AlOs in Pm-3m, no. 221, free-standing (110) slab, 0.85 nm thick,, thickness of 4 atomic planes by PBEsol + non-self-consistent spin-orbit coupling on rescaled r²SCAN geometries => electronic density of states at the Fermi energy, N(E_F) 0.799 states/(eV atom)
AuAl2 in Fm-3m, free-standing 0.47 nm diameter [110] nanowire, 4 atoms per repeat, as Al3Au by PBEsol + non-self-consistent spin-orbit coupling on rescaled r²SCAN geometries (remark: partly reconstructed from the ideal cut) => electronic density of states at the Fermi energy, N(E_F) 0.472 states/(eV atom)
Al3Ni in Pnma, randomly placed Al vacancies, 6.2 per 100 lattice sites, or 8% of the Al sites by PBEsol (remark: the lattice partly rebuilt itself on relaxing; a cell changed shape, which a film might not allow; not fully relaxed) => electronic density of states at the Fermi energy, N(E_F) 0.31 states/(eV atom)
Cu2Al3 in P-3m1, free-standing 0.78 nm thick (10-10) film, 7 atomic layers, both faces Al-terminated by PBEsol on rescaled r²SCAN geometries => electronic density of states at the Fermi energy, N(E_F) 0.390 states/(eV atom)
Al2Cu in I4/mcm, no. 140, random substitution of aluminum by tantalum, c = 2.9/100 per lattice site, or 4% relative to Al sites only by PBEsol => electronic density of states at the Fermi energy, N(E_F) 0.34 states/(eV atom)
NZr in Fm-3m, no. 225, random substitution of nitrogen by boron, c = 12.0/100 per lattice site, or 24% relative to N sites only by PBEsol => electronic density of states at the Fermi energy, N(E_F) 0.29 states/(eV atom)
Cu in Fm-3m, no. 225, free-standing (110) slab, 1.14 nm thick,, 9 layers of atoms, upper face decorated with ordered nitrogen adatoms at an areal density of 5.5 nm⁻² by r2SCAN (remark: the adsorbed layer is unstable against desorbing as molecules) => DOS at E_F per conductor atom 0.354 states/(eV atom)
AlNb3 in Pm-3n, no. 223, freestanding [110]-oriented nanowire, 0.92 nm in diameter,, 28 atoms/cell, cell formula Al7Nb21 by PBEsol on rescaled r²SCAN geometries (remark: functionals differ widely on its moments) => electronic density of states at the Fermi energy, N(E_F) 0.977 states/(eV atom)
W in Im-3m, no. 229, random substitution of tungsten by niobium, N_defects/N_sites = 12.0/100 by LDA on PBEsol geometries => electronic density of states at the Fermi energy, N(E_F) 0.39 states/(eV atom)
amorphous PtAl2, melt-quenched by r²SCAN on PBEsol geometries (remark: a learned potential made the glass) => D(E_F) 0.26 states/(eV atom), energy above the Fm-3m crystal 0.207 eV/atom
CTa in Fm-3m, no. 225, freestanding [100]-oriented nanowire, 0.44 nm in diameter,, 6 atoms/cell, cell formula Ta3C3 by r2SCAN (remark: another spin state competes) => electronic density of states at the Fermi energy, N(E_F) 0.396 states/(eV atom)
Pt in Fm-3m, no. 225, free-standing (111) slab, 1.13 nm thick,, 5 layers of atoms, upper face decorated with ordered oxygen adatoms at an areal density of 7.5 nm⁻² by PBEsol => DOS at E_F per conductor atom 1.75 states/(eV atom)
Rh in Fm-3m, randomly placed Ti atoms on Rh sites, 12.0 per 100 lattice sites by r²SCAN on PBEsol geometries => electronic density of states at the Fermi energy, N(E_F) 1.0 states/(eV atom)
Si3Ti5 in P6_3/mcm, no. 193, Si lattice sites left vacant at random, defect concentration 17% on the Si sublattice, 6.2 per 100 sites overall, FM starting configuration by PBEsol (remark: relaxed without spin) => electronic density of states at the Fermi energy, N(E_F) 0.86 states/(eV atom)
CoSi in P2_13, no. 198, free-standing (100) slab, 1.75 nm thick,, 32 atomic layers, both surfaces ending in Co/Si, truncated 0.87 Å above the next Co/Si layer, ordered top-side O adsorbate layer, 5.2 × 10¹⁴ atoms/cm² by RPBE on rescaled r²SCAN geometries => DOS at E_F per conductor atom 0.425 states/(eV atom)
Al3Hf in I4/mmm, no. 139, free-standing (101) slab, 1.16 nm thick,, D0₂₂ structure, 13 atomic layers, Al-terminated on both faces with the cut 0.90 Å above the next Al layer by r2SCAN (remark: partly reconstructed from the ideal cut) => electronic density of states at the Fermi energy, N(E_F) 0.255 states/(eV atom)
Al3Ir in P6_3/mmc, no. 194, freestanding [2-1-10]-oriented nanowire, 1.6 nm in diameter,, 56 atoms/cell, cell formula Al42Ir14 by PBEsol + non-self-consistent spin-orbit coupling on rescaled r²SCAN geometries (remark: partly reconstructed from the ideal cut; a slightly lower magnetic state may exist) => electronic density of states at the Fermi energy, N(E_F) 0.304 states/(eV atom)
SiZr2 in I4/mcm, no. 140, antisite mixing between the sublattices, long-range atomic order 0.74, ordered limit 1, random limit 0 by r²SCAN on PBEsol geometries => electronic density of states at the Fermi energy, N(E_F) 0.60 states/(eV atom), ΔE per atom with respect to the ideal crystal 0.254 eV/atom
Ru in P6_3/mmc, no. 194, random substitution of ruthenium by antimony, N_defects/N_sites = 3.1/100 by PBEsol => electronic density of states at the Fermi energy, N(E_F) 0.80 states/(eV atom)
Al3Sc in Pm-3m, no. 221, random substitution of scandium by molybdenum, c = 12.0/100 per lattice site, or 48% relative to Sc sites only by PBEsol => electronic density of states at the Fermi energy, N(E_F) 0.51 states/(eV atom)
Al3Pd2 in P-3m1, no. 164, freestanding [2-1-10]-oriented nanowire, 0.49 nm in diameter,, 5 atoms/cell, cell formula Al3Pd2 by r2SCAN (remark: partly reconstructed from the ideal cut) => electronic density of states at the Fermi energy, N(E_F) 0.334 states/(eV atom)
Al3Zr4 in P6/mmm, no. 191, antisite mixing between the sublattices, long-range atomic order 0.75, ordered limit 1, random limit 0 by PBEsol => electronic density of states at the Fermi energy, N(E_F) 0.75 states/(eV atom), ΔE per atom with respect to the ideal crystal 0.138 eV/atom
Ir in Fm-3m, no. 225, random substitution of iridium by antimony, N_defects/N_sites = 12.0/100 by LDA on PBEsol geometries => electronic density of states at the Fermi energy, N(E_F) 0.92 states/(eV atom)
MoSi2 in I4/mmm, free-standing 1.19 nm thick (101) film, 12 atomic layers, both faces Si-terminated and cut 0.99 Å above the next Mo layer, with 7.4 O atoms/nm² adsorbed in an ordered layer on the top face by PBEsol on rescaled r²SCAN geometries => DOS at E_F per conductor atom 0.662 states/(eV atom)